First-principles data

Compound  Symmetry  Case  Theory  Surface energy [J/m²]
Ti2Mo6Al  C2/m  (001) surface, 9.6 Å film  EAM (force field)  2.17
Au1 Pt2 Te3(0001)  P-3m1, No. 164  5.1 Å film  DFT (PBEsol)  0.36